Computed values

Formula; Case; Method; Remark; Result
methyl-functionalized amorphous SiO2 (model of SiOCH) with 2.8 Si-CH3/nm² and 1.4 OH/nm²; "reaction BuPO3H2 → O2P(OH)Bu* + H* (by O-H scission, opening one of the surface's Si-O bonds; BuPO3H2 = butylphosphonic acid), 1.45 nm² cell"; r2SCAN+rVV10; "one patch of a glass that a learned potential made; the slab may have a lower form"; "dTS(H–O) of the bond formed in the reaction 1.04 Å; dTS(O–Si) of the bond formed in the reaction 1.77 Å; dTS(O–H) of the bond cleaved in the reaction 1.49 Å; dTS(O–Si) of the bond cleaved in the reaction 2.07 Å; lower bound on the imaginary frequency along the reaction coordinate at the transition state 73 1/cm"
non-crystalline HfO2 with 6.7 surface OH groups per square nanometer; reaction O-H* + HfCp(OMe)3 → O-Hf(C5H5)(OMe)2* + MeOH (HfCp(OMe)3 = (cyclopentadienyl)trimethoxohafnium), 1.19 nm² cell; r2SCAN+rVV10; one patch of a glass that a learned potential made; "dTS(H–O) of the bond formed in the reaction 1.14 Å; dTS(Hf–O) of the bond formed in the reaction 2.13 Å; dTS(O–H) of the bond cleaved in the reaction 1.33 Å; dTS(Hf–O) of the bond cleaved in the reaction 2.19 Å; lower bound on the imaginary frequency along the reaction coordinate at the transition state 220 1/cm; ΔZPE‡ relative to the separated reactants 0.05 eV"